1. substrate-free ZrO2 film with a thickness of 6 cation layers, cut parallel to the (100) plane of the polar Pca21 crystal, polar axis c, 1×2 cell, bare, doped with 2 In for Zr and 1 O vacancy per 51 Å² cell, dopants in the second cation layer: r2SCAN on r2SCAN+rVV10 geometries (remark: not checked against measurements) solution energy (taking up bixbyite In2O3 and giving off monoclinic ZrO2) 0.720 eV per In, change on doping in the vacuum-level step (face near the dopants minus far face) 0.17 eV